Computed values

m-zirconium dioxide, Nb-Ca pair (Nb_Zr–Ca_Zr), lowest-energy structure taken separately for each charge
functional: r2SCAN
remark: the pair may not be bound; the supercell may bias an open shell's anisotropy; not checked against measurements
lowest principal elastic dipole moment at charge -3 and EF = Ev (positive sign: defect expands the lattice): 6.2 eV
elastic dipole tensor, middle principal component, q = -3, EF at VBM, positive if the defect expands the lattice: 9.2 eV
maximum principal elastic dipole, charge -3, EF − E_VBM = 0 (positive for expansion): 20.9 eV

β-gallium(III) oxide (space group C2/m), In-Ca pair (In_Ga–Ca_Ga), charge 0, spin 1/2, on the Ga site with 6 O at a mean 2.00 Å and the Ga site with 6 O at a mean 2.00 Å, about C1 symmetry, nucleus: Ga with 6 O at 1.94 to 2.08 Å, 4.39 Å from the atom with the most spin
functional: HSE06
remark: the isotropic part lacks core polarization
⁶⁹Ga A-tensor eigenvalue of least magnitude: -7.43 MHz
middle principal value of A(⁶⁹Ga) by magnitude: -9.52 MHz
⁶⁹Ga principal hyperfine coupling constant (largest in magnitude): -9.79 MHz

anatase TiO2 (space group I41/amd), Mn on Ti's site, charge -2, spin 5/2, about D2d symmetry, nucleus: O with 2 Ti at 1.83 to 1.91 Å and 1 Mn at 2.05 Å, 2.05 Å from the atom with the most spin, mean of 4 alike
functional: HSE06
a_iso(¹⁷O): -8.87 MHz
axial component of the ¹⁷O hyperfine tensor, (A∥ − A_iso)/2: -0.72 MHz
¹⁷O quadrupole coupling constant: -0.68 MHz
η_EFG: 0.12
∫(ρ↑ − ρ↓) dV over the atom's Voronoi cell: 0.037 electrons
l = 0 projected spin population in the atom's PAW sphere: 0.004 electrons

CdCl₂ on GaSe (antiparallel heterobilayer, AbbA CbA stacking), site order bottom to top, uppercase = anion, coherently strained layers
functional: rev-vdW-DF2
remark: not checked against measurements
vacuum-aligned VBM (upper-side vacuum): -5.916 eV
conduction-band minimum (CBM) measured from the upper-surface vacuum level: -4.367 eV

rutile GeO2 (space group P42/mnm), Fe on Ge's site, charge +1, spin 3/2, about D2h symmetry
functional: PBEsol on HSE06 geometries
remark: not a gapped ground state in this method
N↑ − N↓ summed over all Fe atoms: 2.01 electrons
N↑ − N↓ summed over all Ge atoms: 0.00 electrons
N↑ − N↓ summed over all O atoms: 1.00 electrons

(100) germanium with a 2×1 dimer reconstruction and every dimer atom singly H-terminated, etch step (*Ge)2GeCl2 → the surface without it + GeCl2(g) (GeCl2 leaving; once the site has reacted with 1 HCl), simulation box with 1.28 nm² in-plane area
functional: transition-state theory on rev-vdW-DF2//r²SCAN+rVV10
remark: r2SCAN+rVV10 missed its lab check on barriers; the products lie above the transition state; the saddle may be that of another motion
decadic logarithm of the rate coefficient in s⁻¹ for passage over the barrier at 25 °C: -9.5
decadic logarithm of the rate coefficient in s⁻¹ for passage over the barrier at 250 °C: 0.9
decadic logarithm of the rate coefficient in s⁻¹ for passage over the barrier at 600 °C: 6.5

vacancy-compensated Tm-doped Pca2₁ ZrO₂, Tm on 6.25% of cation sites and vacancies on 1.56% of O sites, zero stress, one Zr₃₀Tm₂O₆₃ special quasirandom structure (SQS)
functional: r2SCAN
remark: not checked against measurements
one third of the trace of the optical dielectric tensor: 4.95

amorphous HfO2 with 6.7 OH per nm², then modified (OH replaced by Br: 0.8 per nm²), recoil ejection of Br from the surface, kick along the outward normal to the Br atom, which has 1 Br-Hf bond to the surface and is outermost, 1.19 nm² cell at 0 K
functional: r²SCAN molecular dynamics
remark: not checked against measurements; it probably comes clear as an ion, and the cost of making it neutral is counted; a learned potential made the glass
threshold energy for recoil ejection: 5.69 eV
minimum recoil energy for ejection over the removal energy at frozen geometry: 1.08

Ge₄SeS₃ (space group P1̄), In atom occupying a Ge lattice site (In_Ge), ordered compound, not a random alloy, Wyckoff site 2i, 3 × S at d_avg = 2.44 Å
functional: r²SCAN+rVV10
nearest-neighbor In-S distance (charge state -1): 2.74 Å
Δr(In) from the lattice site, q = -1: 0.31 Å

TaH₃F₂···H₂ precursor complex on the gas-phase protolysis pathway to TaH₄F + HF, multiplicity: singlet
functional: ωB97X-D3(BJ)
H–F separation for the bond created by the reaction: 2.65 Å
MBO(H–F) for the bond formed during the reaction: 0.00

Zn_Hf defect near the interface between amorphous HfO₂ and the amorphous InGa₃Zn₂O₈ beneath it, 0.9 Å from interface 2 in a-HfO₂, coordinated by 6 O
functional: HSE06
remark: one site in one model; involves a charge at which the stack's own anions bond to each other; this method missed its lab check
thermodynamic transition level ε(0/-2) relative to the valence band maximum of amorphous InGa₃Zn₂O₈: 1.69 eV
Ec − E(0/-2), amorphous InGa₃Zn₂O₈: 1.17 eV
thermodynamic transition level ε(0/-2) relative to the valence band maximum of amorphous HfO₂: 1.62 eV
Ec − E(0/-2), amorphous HfO₂: 3.93 eV

Al₃Sc (scandium trialuminide) (space group Pm3̄m), Cu3Au-type structure, (100) biaxial tension, in-plane strains equal, out-of-plane direction relaxed
functional: r2SCAN
remark: past the first instability in r2SCAN
strain energy at 10% biaxial strain: 173.4 meV atom⁻¹
strain energy at 10.5% biaxial strain: 187.0 meV atom⁻¹
strain energy at 11% biaxial strain: 199.4 meV atom⁻¹
strain energy at 12% biaxial strain: 217.9 meV atom⁻¹